Computed values

a-(HfO₂)₀.₈₃(TiO₂)₀.₀₉(ZrO₂)₀.₀₈
functional: r2SCAN+rVV10
remark: a learned potential made the glass
optical dielectric constant: 4.49
static relative permittivity: 20.6